## AgBiOS (P4/nmm)
r2SCAN+rVV10 results
bulk modulus: 92 GPa

## Hf3Se2 (I4/mmm)
r2SCAN+rVV10 results
bulk modulus: 69 GPa